crystal & symmetry & system & method & remark & surface energy σ [J/m2] \\
\hline
TaSn2 & Fddd & (010) surface, 4.9 Å film & LDA & doubtful: it includes the strain energy of another functional's geometry & 1.44 \\
La₂IrRhB₂N₂ & P4̄m2 & (001) surface plane, t_film = 7.5 Å & r2SCAN+SOC & doubtful: it includes the strain energy of another functional's geometry & 1.03 \\